A Ga vacancy (V$_\text{Ga}$) in wurtzite GaN (space group P6$_{3}$mc) (charge -2, spin 1/2, about Cs symmetry, nucleus: N with 3 Ga at 1.84 to 1.85 Å, 3.53 Å from the atom with the most spin, mean of 3 alike) was studied in PBEsol on HSE06 geometries, where its ¹⁴N Fermi contact hyperfine constant equals 3.92 MHz, its axial part b of the ¹⁴N hyperfine interaction (A∥ = a$_{iso}$ + 2b) equals 3.40 MHz, its C$_{Q}$(¹⁴N) equals -1.92 MHz and its atomic spin population (Voronoi partitioning) equals 0.077 electrons.